Calculated properties

Task: estimate the r2SCAN+rVV10 result for V3Te4 [C2/m].
Answer: photon-energy span of the hyperbolic band 0.00 eV, chroma C* 1, CIELAB lightness 68, CIELAB a* 1, CIE 1976 colour parameter b* -1 and solar absorption efficiency of a flat surface 61 %